Relaxed structures from a DFT study of interstitial Ge near the interface of HfO2/SiO2 on Si0.75Ge0.25(001) strained to Si

They can include metastable forms and reference structures, such as a clean host or a free molecule. Learned potentials proposed many of the starting structures, and made any amorphous part.

A periodic cell (Ge23H4Hf33O130Si100), relaxed in r2SCAN:
290
Lattice="10.8885 0 0 0 10.8885 0 1.0626 -0.3853 38.1647" pbc="T T T"
O 2.816 2.647 0.072
O 8.234 8.085 0.137
Si 3.986 3.783 0.241
Si 1.873 6.979 0.223
Si 9.421 9.2 0.244
Si 1.529 1.677 0.312
Si 7.14 6.913 0.391
Si 7.453 1.744 0.5
Si 9.074 3.518 0.488
Si 3.53 8.913 0.535
Si 0.205 8.088 1.53
Si 5.614 2.694 1.616
Si 3.004 5.466 1.595
Ge 5.48 8.098 1.601
Ge 2.683 10.853 1.581
Si 8.446 -0.011 1.652
Ge 10.897 2.703 1.747
Ge 8.235 5.334 1.742
Si 4.223 1.284 2.925
Ge 6.922 9.545 2.945
Ge 1.505 4.162 2.968
Si 9.745 6.733 2.964
Si 1.399 9.47 3.047
Si 6.848 4.025 3.139
Si 4.271 6.715 3.114
Si 9.707 1.244 3.174
Ge 2.861 2.669 4.336
Ge 8.319 8.098 4.334
Si 5.544 -0.027 4.375
Si 8.286 2.658 4.428
Si 0.143 5.442 4.426
Si 2.849 8.132 4.373
Si 5.58 5.397 4.526
Si 0.157 10.8 4.521
Si 6.911 1.308 5.749
Si 1.525 1.321 5.813
Si 4.185 4.029 5.784
Si 9.676 4.042 5.779
Si 1.501 6.79 5.756
Si 6.972 6.77 5.823
Si 4.219 9.486 5.773
Si 9.641 9.457 5.789
Ge 5.551 2.658 7.145
Si 2.907 -0.009 7.167
Ge 8.28 -0.048 7.152
Si 11.039 2.688 7.167
Ge 2.844 5.422 7.161
Si 8.353 5.423 7.17
Si 5.596 8.141 7.169
Ge 11.003 8.093 7.166
Si 9.677 1.322 8.527
Ge 6.941 4.069 8.536
Si 4.257 6.765 8.544
Ge 1.506 9.517 8.537
Si 4.236 1.317 8.592
Si 1.484 4.058 8.558
Si 9.665 6.749 8.604
Si 6.941 9.484 8.574
Si 5.633 -0.017 9.946
Si 10.983 -0.042 9.91
Si 2.897 2.748 9.904
Ge 8.306 2.658 9.95
Si 5.581 5.423 9.943
Si 8.308 8.14 9.948
Si 11.043 5.407 9.958
Ge 2.908 8.131 9.951
Si 1.502 1.351 11.134
Si 9.65 4.071 11.29
Si 1.514 6.769 11.332
Si 6.933 6.786 11.291
Si 4.316 9.516 11.295
Si 6.953 1.303 11.401
Si 4.261 4.072 11.359
Si 9.646 9.504 11.355
Ge 2.908 0.067 12.515
Ge 11.013 2.62 12.548
Ge 8.288 5.439 12.698
Si 2.937 5.5 12.706
Si 11.054 8.15 12.685
Si 8.296 -0.058 12.804
Si 5.618 2.696 12.766
Ge 5.636 8.151 12.755
Ge 1.524 4.036 13.883
Si 1.599 9.563 13.893
Si 4.245 1.295 14.076
Si 9.73 1.284 14.074
Si 9.703 6.817 14.077
Si 6.941 4.068 14.168
Si 4.196 6.873 14.199
Ge 6.995 9.487 14.353
Si 2.611 2.479 15.235
Si 10.885 5.185 15.227
Si 0.513 0.155 15.317
Si 8.68 2.944 15.319
Si 3.222 8.738 15.361
Si 5.017 10.385 15.402
Si 5.81 5.73 15.459
Si 8.225 7.804 15.634
O 1.536 1.358 15.757
O 9.782 4.079 15.799
O 7.038 6.719 15.896
H 0.768 5.796 16.331
O 3.058 3.291 16.57
O 8.16 2.178 16.667
O 11.164 10.234 16.732
H 5.252 -0.07 16.811
O 2.452 8.634 16.841
O 5.1 5.392 16.89
O 8.879 8.047 17.13
Si 1.257 9.351 17.697
Si 2.6 3.363 18.119
O 6.492 3.556 18.074
Si 7.87 2.71 18.165
O 1.078 3.963 18.238
O 10.026 5.892 18.172
Si 5.317 4.644 18.296
Si 9.774 7.482 18.369
O 11.204 8.234 18.394
O 2.693 1.877 18.725
O 9.243 3.446 18.66
O 3.833 4.191 18.805
Si 10.513 4.476 18.813
O 1.945 10.248 18.858
O 7.466 1.487 19.114
O 5.944 5.578 19.467
Si 2.072 0.75 19.684
O 9.005 7.735 19.806
O 0.581 1.295 20.054
O 6.699 10.071 20.147
Si 7.558 0.551 20.41
O 10.746 4.729 20.384
O 9.152 0.268 20.616
O 2.94 0.578 21.033
Si 6.412 5.196 20.974
Si 10.414 1.049 21.226
O 7.86 4.544 21.241
Si 9.223 8.001 21.395
Hf 6.031 8.805 21.477
O 5.319 4.16 21.618
O 6.413 6.668 21.68
O 10.398 8.962 21.748
O 7.096 1.239 21.788
O 3.294 5.766 21.852
Hf 9.744 4.479 21.997
O 10.061 2.433 22.073
O 4.182 8.242 22.075
O 7.885 8.584 22.228
O 2.876 3.158 22.337
O 9.351 6.593 22.25
O 1.583 7.703 22.328
Si 3.926 4.37 22.375
O 11.078 0.298 22.503
Si 3.046 7.192 22.555
O 5.422 10.296 22.725
Hf 3.17 1.046 22.941
O 11.325 4.833 23.313
Hf 0.723 9.248 23.289
Hf 7.611 6.65 23.505
O 2.613 9.968 23.454
Hf 6.607 0.88 23.672
O 4.929 1.981 23.719
O 1.627 1.83 23.912
O 3.88 4.597 24.037
O 6.498 5.024 24
Hf 10.472 1.563 24.129
O 8.893 4.886 24.123
O 8.444 2.003 24.166
O 3.382 7.213 24.229
O 5.913 7.63 24.217
Hf 1.871 3.848 24.347
Hf 4.477 9.211 24.282
O 11.5 7.85 24.831
Hf 10.473 6.056 24.898
O 8.772 7.474 24.947
O 10.671 10.622 24.893
O 6.269 10.178 25.026
O 3.757 0.363 25.198
Hf 7.541 3.629 25.18
Hf 5.068 5.941 25.172
O 11.038 3.101 25.432
O 1.421 5.506 25.637
O 6.608 1.702 25.686
Hf 4.567 2.239 25.848
O 2.748 3.046 26.089
O 5.625 4.033 26.121
Hf 2.199 7.341 26.191
O 3.752 8.804 26.187
O 6.745 6.302 26.493
O 3.806 6.052 26.713
O 8.66 9.792 26.683
O 9.838 6.034 26.779
Hf 6.889 -0.194 26.874
Hf 8.359 7.604 26.937
Hf 10.576 10.46 26.948
O 1.491 0.816 27
O 1.317 9.151 27.025
Hf 3.056 10.517 27.04
O 8.036 3.793 27.069
O 9.961 1.488 27.183
Hf 0.994 2.762 27.346
O 4.706 0.964 27.494
O 6.522 8.864 27.645
Hf 6.552 4.958 28.067
O 10.015 7.963 28.213
O 7.303 1.182 28.315
O 2.001 6.96 28.254
O 10.424 3.954 28.364
Hf 8.919 2.53 28.522
O 2.268 3.88 28.526
O 4.935 3.767 28.674
Hf 3.435 5.539 28.73
O 8.071 6.198 28.721
Hf 10.005 5.886 28.941
O 5.296 6.461 29.026
O 2.785 9.794 29.007
O 10.664 10.372 29.028
Hf 0.866 8.543 29.151
Hf 5.642 1.937 29.344
O 0.961 1.924 29.498
Hf 5.877 8.403 29.48
O 7.34 3.482 29.563
O 5.476 10.568 29.774
O 3.761 1.588 30.033
O 11.147 6.949 30.298
O 9.315 1.893 30.422
Hf 2.378 3.036 30.396
O 7.531 8.327 30.413
O 2.921 5.213 30.63
Hf 3.657 10.466 30.609
Hf 10.934 0.519 30.737
O 9.593 4.692 30.914
O 4.468 8.536 30.922
O 0.929 9.383 31.056
O 5.892 2.481 31.394
Hf 7.984 3.207 31.552
O 1.957 0.938 31.722
O 1.108 3.706 31.877
Si 7.811 8.385 32.004
Si 10.624 4.523 32.14
O 3.566 3.437 32.241
O 7.044 4.855 32.194
O 9.25 7.809 32.322
Hf 11.249 7.885 32.338
O 9.911 0.082 32.423
O 7.506 9.895 32.477
O 2.46 7.257 32.641
Si 4.869 2.601 32.665
Hf 2.582 5.233 32.748
O 6.565 7.498 32.681
O 3.194 9.862 32.669
O 7.83 1.664 32.775
O 11.295 5.82 32.832
Hf 4.26 8.053 32.906
O 4.267 1.122 33.007
Si 8.437 0.208 33.075
Si 2.757 0.474 33.089
O 9.763 3.572 33.194
Si 6.396 5.904 33.188
O 4.735 5.975 33.175
O 5.454 3.291 34.024
O 11.187 8.679 34.156
O 1.922 0.723 34.415
O 7.197 5.818 34.597
O 8.284 0.026 34.696
O 4.62 8.529 34.749
O 2.47 5.158 34.761
Si 9.964 3.388 34.859
O 11.498 2.837 35.185
O 8.766 2.47 35.394
O 9.627 4.877 35.38
O 9.158 7.464 35.384
O 3.468 2.473 35.458
Si 5.095 2.734 35.532
Si 1.938 1.887 35.557
Si 8.474 6.013 35.595
Si 10.676 8.074 35.551
Si 7.797 1.191 35.705
O 6.183 1.512 35.659
O 11.589 6.786 35.892
Si 2.053 5.96 36.084
Ge 5.091 7.502 36.132
O 3.219 7.064 36.612
O 5.381 3.729 36.795
O 10.791 9.119 36.811
O 1.819 1.188 37.01
O 7.866 5.877 37.091
O 8.111 0.717 37.203
H 10.594 3.537 37.313
H 4.983 9.073 37.305
O 2.043 5.283 37.56

A periodic cell (Ge23H4Hf33O130Si100), relaxed in r2SCAN:
290
Lattice="10.8885 0 0 0 10.8885 0 1.0626 -0.3853 38.1647" pbc="T T T"
O 8.308 8.179 0.108
Si 9.478 9.313 0.226
Si 1.779 1.927 0.283
Si 4.037 9.398 0.298
Si 7.27 6.974 0.408
Si 1.939 7.069 0.399
Si 9.163 3.599 0.524
Si 7.485 1.863 0.557
Si 4.147 4.039 0.608
Ge 2.895 0.164 1.546
Si 0.2 8.174 1.572
Ge 5.58 8.158 1.606
Si 8.499 0.085 1.668
Ge 0.137 2.785 1.736
Si 5.711 2.8 1.816
Ge 8.34 5.414 1.792
Si 2.949 5.553 1.899
Si 9.787 6.839 3.049
Si 1.54 9.606 2.967
Ge 6.988 9.624 2.979
Si 4.301 1.401 3.055
Si 9.801 1.338 3.167
Ge 1.455 4.23 3.153
Si 6.962 4.156 3.244
Si 4.332 6.882 3.196
Si 5.613 0.043 4.44
Ge 2.912 2.773 4.439
Ge 8.367 8.205 4.402
Si 2.913 8.293 4.417
Si 0.264 0 4.491
Si 8.395 2.752 4.477
Si 5.649 5.529 4.583
Si 0.138 5.555 4.554
Si 6.995 1.397 5.779
Si 4.255 4.148 5.838
Si 1.57 6.91 5.792
Si 9.739 9.564 5.8
Si 1.575 1.397 5.867
Si 9.711 4.131 5.887
Si 7.029 6.878 5.898
Si 4.278 9.592 5.852
Ge 8.362 0.041 7.177
Si 2.954 0.084 7.233
Ge 5.618 2.747 7.173
Si 0.208 2.766 7.228
Ge 2.902 5.53 7.205
Si 8.38 5.51 7.249
Si 5.644 8.231 7.237
Ge 11.063 8.191 7.206
Si 4.294 1.415 8.629
Si 9.729 1.403 8.581
Si 1.545 4.148 8.595
Ge 6.974 4.149 8.599
Si 9.72 6.841 8.642
Si 4.305 6.852 8.605
Ge 1.556 9.601 8.594
Si 7.009 9.578 8.605
Si 2.949 2.834 9.943
Si 11.026 0.033 9.962
Si 5.685 0.065 9.973
Ge 8.344 2.731 9.996
Si 5.613 5.496 10.002
Si 11.088 5.483 9.989
Ge 2.946 8.207 10.004
Si 8.355 8.221 9.985
Si 1.55 1.431 11.167
Si 9.693 4.145 11.32
Si 6.979 6.862 11.325
Si 4.366 9.594 11.322
Si 6.99 1.372 11.441
Si 4.296 4.142 11.412
Si 1.549 6.835 11.373
Si 9.684 9.574 11.4
Ge 2.953 0.137 12.541
Ge 11.047 2.688 12.577
Ge 8.326 5.504 12.726
Si 2.958 5.557 12.748
Si 11.082 8.206 12.723
Si 8.321 0.002 12.841
Si 5.648 2.754 12.806
Ge 5.671 8.22 12.783
Ge 1.546 4.094 13.927
Si 1.639 9.621 13.902
Si 4.278 1.349 14.119
Si 9.762 1.343 14.095
Si 9.731 6.871 14.118
Si 6.977 4.128 14.189
Si 4.227 6.932 14.215
Ge 7.018 9.548 14.39
Si 0.532 0.191 15.328
Si 2.623 2.515 15.261
Si 8.701 2.991 15.345
Si 10.905 5.234 15.275
Si 3.244 8.781 15.379
Si 5.036 10.434 15.446
Si 5.825 5.772 15.474
Si 8.23 7.851 15.655
O 1.554 1.388 15.783
O 9.803 4.12 15.84
O 7.04 6.769 15.924
H 0.789 5.845 16.376
O 3.058 3.321 16.601
O 8.147 2.203 16.666
O 11.163 10.241 16.721
O 2.443 8.63 16.836
H 5.272 -0.025 16.855
O 5.095 5.401 16.884
O 8.88 8.09 17.147
Si 1.248 9.351 17.689
Si 2.571 3.384 18.14
O 6.436 3.527 18.076
Si 7.83 2.705 18.171
O 1.04 3.966 18.237
O 10.003 5.902 18.167
Si 5.287 4.645 18.29
Si 9.763 7.492 18.377
O 11.196 8.242 18.401
O 9.196 3.459 18.667
O 2.669 1.901 18.75
O 3.798 4.228 18.818
Si 10.475 4.481 18.812
O 1.949 10.256 18.831
O 7.438 1.466 19.105
O 5.934 5.575 19.448
Si 2.048 0.746 19.675
O 8.971 7.724 19.8
O 11.433 1.262 20.036
O 6.653 10.036 20.125
Si 7.515 0.513 20.394
O 10.71 4.726 20.381
O 9.111 0.228 20.589
O 2.913 0.542 21.018
Si 6.372 5.165 20.957
Si 10.373 1.008 21.203
O 7.813 4.5 21.221
Si 9.169 7.969 21.393
Hf 5.977 8.765 21.454
O 5.265 4.127 21.571
O 6.371 6.634 21.667
O 10.341 8.928 21.749
O 7.051 1.183 21.78
O 3.228 5.722 21.805
O 10.014 2.391 22.048
Hf 9.694 4.437 21.981
O 4.126 8.191 22.026
O 9.296 6.554 22.234
O 7.83 8.552 22.219
O 2.828 3.107 22.299
Si 3.867 4.329 22.324
O 1.524 7.657 22.3
O 11.034 0.253 22.478
Si 2.989 7.148 22.514
O 5.366 10.241 22.714
Hf 3.123 0.992 22.926
O 11.277 4.793 23.286
Hf 0.674 9.199 23.277
O 2.566 9.915 23.425
Hf 7.561 6.609 23.491
Hf 6.561 0.807 23.665
O 4.879 1.916 23.705
O 1.574 1.78 23.877
O 6.45 4.974 23.947
O 3.823 4.558 23.984
Hf 10.418 1.501 24.102
O 8.393 1.935 24.138
O 8.843 4.831 24.094
O 3.326 7.168 24.191
O 5.856 7.58 24.19
Hf 1.826 3.796 24.303
Hf 4.413 9.157 24.268
O 11.453 7.794 24.815
Hf 10.418 5.999 24.877
O 8.729 7.422 24.928
O 10.63 10.56 24.87
O 6.211 10.101 25.02
Hf 7.481 3.565 25.133
Hf 5.017 5.881 25.119
O 3.696 0.287 25.192
O 10.981 3.049 25.387
O 1.369 5.442 25.611
O 6.555 1.63 25.664
Hf 4.516 2.158 25.821
O 2.698 2.975 26.031
O 5.57 3.968 26.052
Hf 2.145 7.274 26.165
O 3.703 8.735 26.179
O 6.695 6.233 26.442
O 8.602 9.727 26.648
O 3.754 5.985 26.658
O 9.781 5.958 26.752
Hf 8.295 7.546 26.921
Hf 10.518 10.384 26.927
Hf 6.815 10.582 26.877
O 1.449 0.739 26.985
O 7.988 3.725 27.015
O 1.271 9.08 27.022
O 9.915 1.419 27.136
Hf 3.002 10.426 27.064
Hf 0.922 2.682 27.278
O 4.675 0.85 27.459
O 6.513 8.757 27.694
Hf 6.499 4.887 28.01
O 1.938 6.868 28.225
O 9.959 7.897 28.173
O 7.262 1.094 28.28
O 10.372 3.877 28.326
O 2.211 3.764 28.449
Hf 8.866 2.46 28.484
O 4.878 3.652 28.558
Hf 3.373 5.435 28.649
O 8.001 6.152 28.685
Hf 9.936 5.812 28.896
O 5.223 6.354 28.997
O 2.735 9.695 29.043
O 10.59 10.294 29.003
Hf 11.692 8.468 29.134
Hf 5.566 1.84 29.224
O 0.868 1.823 29.474
O 7.295 3.457 29.484
Hf 5.816 8.277 29.541
O 5.415 10.417 29.732
O 3.697 1.454 29.971
Hf 2.315 2.907 30.304
O 11.056 6.872 30.263
O 9.231 1.828 30.386
O 2.905 5.051 30.535
O 7.431 8.219 30.542
Hf 10.84 0.44 30.729
Hf 3.655 10.326 30.663
O 9.53 4.607 30.867
O 4.456 8.439 31.047
O 11.694 9.296 31.041
O 5.858 2.354 31.208
Hf 7.898 3.19 31.485
O 1.858 0.772 31.714
O 1.049 3.622 31.787
Si 10.571 4.442 32.083
Si 7.726 8.376 32.124
O 3.478 3.247 32.15
O 7.074 4.877 32.19
Hf 11.169 7.798 32.309
Si 4.795 2.379 32.432
O 2.417 7.102 32.393
O 9.178 7.796 32.415
O 9.855 0.092 32.469
Hf 2.525 5.082 32.619
O 7.462 9.906 32.555
O 4.209 0.88 32.738
O 7.782 1.684 32.734
O 11.241 5.74 32.762
O 3.076 9.685 32.824
O 6.493 7.538 32.888
Si 8.38 0.249 33.115
Si 2.661 0.335 33.075
O 4.756 5.858 33.112
Hf 4.065 7.867 33.09
O 9.765 3.527 33.189
Si 6.411 5.885 33.23
O 5.541 2.996 33.687
O 11.28 8.67 34.1
O 1.964 0.715 34.443
O 2.429 5.182 34.593
O 7.347 5.845 34.586
O 8.166 0.163 34.745
Si 10.044 3.419 34.837
O 3.483 7.558 34.981
O 11.559 2.843 35.157
O 3.526 2.536 35.279
Si 5.121 2.919 35.251
O 9.795 4.929 35.347
O 8.839 2.56 35.448
O 9.353 7.479 35.433
Si 2.025 1.949 35.512
Si 8.632 6.046 35.563
Si 2.499 6.42 35.629
Si 10.851 8.147 35.558
Si 7.789 1.358 35.772
O 6.218 1.842 35.821
O 5.316 4.405 35.761
O 1.022 6.997 35.978
O 10.868 9.236 36.797
O 2.018 1.355 37.017
O 2.943 5.859 37.121
O 8.03 5.881 37.09
Ge 5.573 5.501 37.165
H 5.71 9.493 37.194
O 8.103 0.854 37.266
H 10.656 3.668 37.35
O 4.067 2.589 38.137
O 3.843 8.019 38.123

A periodic cell (Ge23H4Hf33O130Si100), relaxed in r2SCAN:
290
Lattice="10.8885 0 0 0 10.8885 0 1.0626 -0.3853 38.1647" pbc="T T T"
O 2.723 8.142 -0.001
O 2.821 2.716 0.072
O 8.283 8.103 0.123
Si 3.92 9.25 0.053
Si 4.024 3.81 0.241
Si 9.45 9.231 0.236
Si 1.566 1.705 0.312
Si 1.814 6.864 0.416
Si 7.184 6.941 0.396
Si 7.486 1.769 0.495
Si 9.121 3.537 0.499
Ge 5.512 8.158 1.511
Ge 2.817 10.87 1.451
Si 8.475 0.009 1.65
Si 5.648 2.72 1.615
Si 0.142 8.057 1.577
Ge 8.259 5.345 1.741
Si 3.017 5.393 1.699
Ge 10.928 2.695 1.765
Si 4.245 1.304 2.908
Si 1.5 9.471 2.94
Ge 6.94 9.559 2.927
Ge 1.505 4.122 3.046
Si 9.72 6.731 3.021
Si 6.874 4.046 3.138
Si 4.294 6.787 3.067
Si 9.73 1.25 3.182
Si 5.565 -0.01 4.358
Ge 2.894 2.651 4.367
Si 8.309 2.672 4.432
Ge 8.312 8.119 4.356
Si 2.877 8.159 4.357
Si 5.603 5.447 4.491
Si 0.154 5.452 4.457
Si 0.233 10.792 4.453
Si 6.933 1.318 5.742
Si 1.532 6.811 5.75
Si 1.548 1.304 5.816
Si 9.691 4.046 5.798
Si 4.218 4.062 5.764
Si 6.982 6.783 5.837
Si 4.245 9.502 5.766
Si 9.696 9.475 5.754
Ge 8.322 -0.038 7.129
Ge 5.576 2.68 7.132
Si 2.931 -0.01 7.174
Si 11.063 2.683 7.167
Ge 2.87 5.435 7.154
Si 8.367 5.432 7.178
Ge 11.027 8.107 7.159
Si 5.61 8.154 7.175
Si 9.698 1.326 8.529
Si 1.51 4.063 8.549
Ge 6.96 4.075 8.543
Si 4.275 6.775 8.549
Ge 1.528 9.52 8.543
Si 4.26 1.334 8.582
Si 9.688 6.76 8.598
Si 6.976 9.496 8.56
Si 5.661 -0.006 9.932
Si 11.003 -0.038 9.913
Si 2.918 2.755 9.903
Si 5.598 5.429 9.947
Si 8.329 8.147 9.945
Ge 8.326 2.661 9.953
Si 11.064 5.41 9.951
Ge 2.924 8.132 9.959
Si 1.522 1.357 11.134
Si 9.671 4.076 11.289
Si 1.53 6.767 11.335
Si 6.954 6.79 11.291
Si 4.341 9.524 11.287
Si 6.971 1.306 11.402
Si 4.279 4.076 11.362
Si 9.665 9.507 11.358
Ge 2.929 0.07 12.512
Ge 11.03 2.624 12.55
Ge 8.306 5.44 12.7
Si 2.95 5.498 12.711
Si 11.069 8.148 12.688
Si 8.311 -0.058 12.805
Si 5.634 2.697 12.768
Ge 5.654 8.156 12.752
Ge 1.538 4.036 13.892
Si 1.619 9.562 13.887
Si 4.261 1.296 14.079
Si 9.745 1.285 14.075
Si 9.719 6.815 14.083
Si 6.958 4.066 14.172
Si 4.212 6.875 14.196
Ge 7.011 9.487 14.356
Si 2.623 2.473 15.241
Si 10.897 5.181 15.237
Si 0.526 0.148 15.314
Si 8.691 2.937 15.331
Si 3.236 8.738 15.362
Si 5.031 10.385 15.405
Si 5.821 5.727 15.461
Si 8.237 7.801 15.638
O 1.549 1.349 15.755
O 9.794 4.073 15.807
O 7.048 6.717 15.896
H 0.779 5.792 16.34
O 3.065 3.278 16.581
O 8.169 2.166 16.676
O 11.174 10.223 16.725
H 5.267 -0.07 16.812
O 2.461 8.627 16.838
O 5.106 5.386 16.888
O 8.888 8.041 17.135
Si 1.265 9.342 17.696
Si 2.601 3.354 18.129
O 6.489 3.543 18.064
Si 7.868 2.699 18.174
O 1.078 3.952 18.242
O 10.032 5.883 18.176
Si 5.32 4.636 18.294
Si 9.782 7.473 18.374
O 11.212 8.226 18.393
O 2.692 1.873 18.744
O 9.241 3.439 18.665
O 3.835 4.189 18.807
Si 10.513 4.465 18.82
O 1.952 10.242 18.855
O 7.457 1.486 19.135
O 5.952 5.564 19.465
Si 2.072 0.737 19.694
O 9.01 7.722 19.809
O 0.577 1.271 20.065
O 6.685 10.062 20.16
Si 7.547 0.54 20.427
O 10.745 4.714 20.391
O 9.142 0.252 20.617
O 2.938 0.558 21.044
Si 6.41 5.183 20.975
Si 10.405 1.028 21.233
O 7.857 4.527 21.242
Si 9.221 7.984 21.4
Hf 6.024 8.792 21.492
O 5.314 4.149 21.614
O 6.412 6.655 21.681
O 7.092 1.213 21.815
O 3.281 5.751 21.841
O 10.396 8.944 21.751
Hf 9.74 4.458 22.003
O 10.051 2.412 22.078
O 4.172 8.226 22.053
O 7.885 8.567 22.234
O 2.88 3.136 22.338
O 9.35 6.575 22.255
O 1.575 7.688 22.328
Si 3.918 4.358 22.369
O 11.06 0.274 22.513
Si 3.041 7.179 22.546
O 5.416 10.275 22.749
Hf 3.173 1.027 22.951
O 11.318 4.807 23.317
Hf 0.718 9.229 23.296
Hf 7.61 6.634 23.509
O 2.609 9.951 23.463
Hf 6.605 0.849 23.704
O 4.927 1.953 23.751
O 1.62 1.807 23.906
O 3.87 4.592 24.027
O 6.497 5.006 23.997
Hf 10.464 1.538 24.136
O 8.887 4.862 24.127
O 8.436 1.978 24.18
O 3.376 7.203 24.22
O 5.907 7.614 24.21
Hf 1.871 3.824 24.347
Hf 4.466 9.193 24.301
O 11.488 7.829 24.835
Hf 10.46 6.03 24.906
O 10.669 10.601 24.91
O 8.758 7.45 24.962
O 6.255 10.147 25.061
O 3.749 0.33 25.23
Hf 7.529 3.605 25.187
Hf 5.068 5.922 25.161
O 11.033 3.07 25.435
O 1.412 5.48 25.633
O 6.607 1.674 25.714
Hf 4.568 2.2 25.883
O 2.745 3.013 26.078
O 5.614 4.01 26.112
Hf 2.185 7.318 26.182
O 3.747 8.77 26.201
O 6.729 6.279 26.502
O 3.792 6.028 26.685
O 8.642 9.766 26.699
O 9.828 6.004 26.784
Hf 6.862 -0.238 26.922
O 1.495 0.778 27.032
Hf 8.339 7.583 26.96
O 1.318 9.124 27.041
Hf 10.561 10.424 26.964
O 8.025 3.766 27.076
Hf 3.06 10.474 27.077
O 9.958 1.455 27.204
Hf 0.981 2.721 27.341
O 4.718 0.906 27.523
O 6.518 8.833 27.727
Hf 6.545 4.929 28.076
O 1.971 6.905 28.235
O 10.011 7.946 28.204
O 7.297 1.141 28.358
O 10.423 3.924 28.37
Hf 8.909 2.506 28.538
O 2.276 3.815 28.501
O 4.936 3.699 28.658
Hf 3.421 5.491 28.674
O 8.068 6.17 28.723
Hf 10.005 5.865 28.937
O 5.263 6.422 29.031
O 2.838 9.693 29.038
O 10.663 10.339 29.046
Hf 0.877 8.517 29.152
Hf 5.63 1.887 29.377
O 0.965 1.889 29.51
O 7.337 3.473 29.574
Hf 5.813 8.361 29.564
O 5.438 10.502 29.837
O 3.756 1.52 30.065
O 11.135 6.95 30.297
O 9.319 1.892 30.434
Hf 2.391 2.997 30.382
O 7.465 8.244 30.485
O 2.923 5.173 30.562
Hf 10.94 0.509 30.746
Hf 3.625 10.385 30.696
O 9.588 4.69 30.906
O 4.496 8.507 31.13
O 0.99 9.382 31.051
O 5.895 2.483 31.411
Hf 7.979 3.239 31.559
O 1.969 0.897 31.751
O 1.102 3.71 31.837
Si 10.626 4.531 32.128
Si 7.798 8.412 32.059
O 3.567 3.43 32.219
O 7.083 4.907 32.218
O 9.257 7.859 32.337
Hf 11.257 7.904 32.335
O 9.937 0.105 32.443
O 7.527 9.951 32.451
Hf 2.577 5.245 32.643
O 2.466 7.274 32.571
Si 4.864 2.606 32.676
O 7.857 1.706 32.794
O 11.294 5.839 32.794
O 6.59 7.571 32.844
O 3.181 9.849 32.835
O 4.263 1.131 33.04
Si 8.458 0.244 33.078
Si 2.75 0.488 33.147
O 4.773 5.998 33.147
Hf 4.218 8.034 33.147
O 9.778 3.611 33.21
Si 6.427 5.944 33.23
O 5.461 3.311 34.022
O 11.211 8.754 34.129
O 1.892 0.802 34.439
O 2.5 5.202 34.609
O 7.227 5.839 34.641
O 8.298 0.058 34.7
Si 9.986 3.438 34.873
O 11.513 2.904 35.209
O 3.497 7.575 35.2
O 8.787 2.512 35.41
O 9.668 4.918 35.419
O 9.273 7.47 35.409
O 3.487 2.519 35.48
Si 5.113 2.77 35.538
Si 10.768 8.143 35.545
Si 1.946 1.961 35.578
Si 8.514 6.055 35.613
Si 7.818 1.23 35.702
O 6.195 1.531 35.66
Si 2.434 6.386 35.693
Ge 4.77 9.127 35.731
O 11.83 6.973 35.889
H 3.613 10.151 36.009
O 5.436 3.749 36.805
O 10.822 9.188 36.817
O 1.813 1.27 37.034
O 2.71 5.707 37.148
O 7.875 5.935 37.098
O 8.122 0.748 37.204
H 10.673 3.587 37.343
